Simulation summary

Q: What does rev-vdW-DF2//r²SCAN+rVV10 give for a neutral Sn atom on Si's site in bare Si(001)-(2×1) surface, biaxial strain +1.5% (lateral cell area of 2.44 nm²) (remark: r2SCAN+rVV10 missed its lab check; includes a rearrangement of the surface)?
A: The E<sub>seg</sub>(9→3), site below a dimer row, negative = favourable is -0.12 eV.